## TlCu₂Br₈ (space group P1̄, no. 2)
r2SCAN+rVV10 results
avg. Bader charge (Tl): 1.12 e
avg. Bader charge (Cu): 0.78 e
avg. Bader charge (Br): -0.33 e

## Y₂Pt₃ (space group C2/m, no. 12)
r2SCAN results
avg. Bader charge (Y): 1.80 e
avg. Bader charge (Pt): -1.20 e

## Ag3In2SbSe6 (space group P-3m1)
r2SCAN results
avg. Bader charge (Ag): 0.42 e
avg. Bader charge (In): 1.19 e
avg. Bader charge (Sb): 0.98 e
avg. Bader charge (Se): -0.77 e

## MgB12C2 (space group C2/c)
r2SCAN results
avg. Bader charge (Mg): 1.71 e
avg. Bader charge (B): 0.25 e
avg. Bader charge (C): -2.34 e